Calculated properties

1. structurally reorganized variant of NH$_{2}$- and NH-bearing amorphous Si$_{3}$N$_{4}$, one impact of a neutral 25 eV He atom, perpendicular impact on a slab at 0 K, lateral offsets of 1.12 Å from N lying 4.2 Å below the uppermost host atom and 0.41 Å from Si lying 5.2 Å below it, depth negative above that atom: r2SCAN molecular dynamics (remark: the pseudopotentials make the closest collision's repulsion too low; one trajectory, not a mean; a learned potential made the glass) projectile nearest-neighbour distance after 54.3 fs 3.04 angstrom
2. clean C54-TiSi$_{2}$(001) slab, O atom (bonded to C; O-C 1.15 Å; one of 2 alike) of intact adsorbed Mo(CO)6, adsorption density 0.64 nm⁻²: RPBE ΔSCF on r2SCAN+rVV10 geometries (remark: not checked against measurements; the thin slab distorts; the surface is metastable, as it has a lower form; at best metastable, as a reacted form is lower; a charge-transfer final state, so the main line may lie higher) core-level shift (CLS) of O 1s, after addition of the surface's pre-adsorption work function, with respect to O bound to C in the free hexacarbonylmolybdenum(0) molecule -3.26 eV
3. ordered Ga$_{0.25}$Al$_{0.75}$P (P$\bar{4}$3m), cobalt substitutional on gallium, chemically ordered alloy: r2SCAN with HSE06 band edges (remark: such peaks were too low in GaN; this method missed its lab check on levels) luminescence peak if a centre of charge 0 captures an electron radiatively 1.33 eV
4. ordered Hf$_{0.5}$Zr$_{0.5}$O$_{2}$ (Pc), pair made of the hydrogen interstitial and a titanium substitutional on hafnium, polar orthorhombic phase, Hf and Zr in alternate (001) planes, charge 0, spin 1/2, about C1 symmetry, nucleus: O with 1 H at 0.97 Å, 1 Ti at 2.15 Å, 1 Hf at 2.26 Å and 1 Zr at 2.33 Å, 2.15 Å from the atom with the most spin: r2SCAN on HSE06 geometries C$_{Q}$(¹⁷O) -6.28 MHz, net spin within the atom's Voronoi cell 0.009 electrons
5. substrate-free HfO$_{2}$ film 3 cation layers thick, cut parallel to the (100) plane of the tetragonal P42/nmc crystal, indices in the a, b, c = 3.6, 3.6, 5.2 Å setting, adsorbate-free: r2SCAN+rVV10 (remark: not checked against measurements; the film left that phase as it relaxed, and what it became depends on the search) average bond length of 2-fold coordinated O at the surface with the higher vacuum level 1.96 angstrom, mean QTAIM charge of O coordinated by 2 cations at the surface with the higher vacuum level -1.22 e, average bond length of 3-fold coordinated O at the surface with the higher vacuum level 2.12 angstrom, mean QTAIM charge of O coordinated by 3 cations at the surface with the higher vacuum level -1.33 e
6. amorphous oxide of In and Ga in the atomic ratio 1:1, O atom (neighbours Ga at 1.91 Å (which has 4 O), Ga at 1.95 Å (4 O), Ga at 2.05 Å (5 O), Ga at 2.23 Å (5 O); 2.84 Å from the defect) at an O vacancy with one H 2.1 Å away (charge -1; as H on metal; the missing O was bonded to 3 Ga; the metals nearest to the vacant site are Ga at 1.7 Å, In at 1.7 Å, Ga at 2.7 Å, Ga at 3.3 Å and Ga at 3.4 Å): HSE06 on r2SCAN geometries (remark: such values missed their lab check; a learned potential made the glass; metals trap two of the electrons, and in HSE06 such forms are almost never as stable as charge +1; includes a lasting rearrangement of the glass) ¹⁷O C_Q 3.56 MHz, asymmetry η$_{Q}$ of the quadrupole coupling tensor 0.66
7. zinc-blende InP (F-43m), Cd on In's site next to P on In's site, charge +1, atom: Cd with 4 P at 2.52 to 2.67 Å, part of the defect: PBEsol ΔSCF on r2SCAN geometries (remark: such values missed their lab check, which had only other elements; one k-point can split like atoms by about 0.3 eV) ΔE$_{B}$(Cd 3d) relative to Cd_In (q = -1) 0.57 eV
8. 2H-MoSe$_{2}$, nickel substitutional on molybdenum: HSE06 (remark: less sure for a partly filled d or f shell; a charge may not be stable; this method missed its lab check) (+/0) CTL above the VBM 0.08 eV, (+/0) CTL below the CBM 1.34 eV, (−/2−) CTL above the VBM 1.17 eV, (−/2−) CTL below the CBM 0.24 eV